Simulation summary

Calculations on ordered Hf₀.₁₂₅Zr₀.₈₇₅Si in Cm, no. 8 with MS-PBEl (remark: doubtful: it includes the strain energy of another functional's geometry) yield a mixing energy relative to HfSi and ZrSi in the Pnma structure of 0.711 meV atom⁻¹.